Formula  Case  Method  Remark  Result
w-aluminium nitride  Si–Zr complex (SiAl–ZrAl), charge 0, spin 1, about C1 symmetry, nucleus: Zr with 5 N at 2.12 to 2.67 Å, part of the defect and with the most spin  DD-PBE0 on HSE06 geometries  hardly checked against measurements for such a metal; much of the isotropic part may be the PAW potential's error; the isotropic part is numerically unsure by about 3 MHz; the orbital term is left out, and may be large; the isotropic part lacks core polarization  ⁹¹Zr isotropic hyperfine coupling constant 75.1 MHz
a free-standing (100) film of 6 cation layers cut from polar orthorhombic (Pca21) ZrO2  polar axis c, 1×2 cell, bare, doped with 1 N for O and 1 F for O per 51 Å² cell, dopants in the second cation layer  r²SCAN+rVV10  not checked against measurements; the doped film is only metastable  N solution energy with HF and NH3 as sources and H2O as sink 1.799 eV per N; E_vac offset change vs. undoped film (dopant-side face − far face) -0.33 eV